DFT results

hybrid DFT (HSE06) gives ZnPbSi<sub>4</sub>N<sub>2</sub> in #187 a computed energy band gap of 0.00 eV.

MVS predicts that dicobalt carbide in #58 (+1.6% [001] uniaxial strain) has a computed energy band gap of 0.00 eV.

Experiment gives TiRh (phase not stated) a band gap of 0 eV (a metal, no gap). r2SCAN+SOC gives TiRh in #51 a computed energy band gap of 0.00 eV.

BLYP predicts that Re2Co3Zn in P-3m1 has a computed energy band gap of 0.00 eV.